Computed values

an O vacancy with added 2 H near the interface of amorphous SiO2 on amorphous InGaZnO4, 3.1 Å into the amorphous InGaZnO4 from interface 2 by hybrid DFT (HSE06) (remark: one site in one model; not checked against measurements) -> E_B (bound if positive) relative to 2 separate interstitial H atoms at 6.0 Å in a-InGaZnO₄, for E_F = E_CBM(a-InGaZnO₄) -0.64 eV